Calculated properties

formula & method & density [g/cm³] & energy above competing phases [meV/atom] & cohesive energy [eV/atom] & states at Fermi level [per eV per atom] \\
\hline
Ta2Ni3Si Laves phase & r²SCAN & 12.21 & 19 & 6.26 & 0.58 \\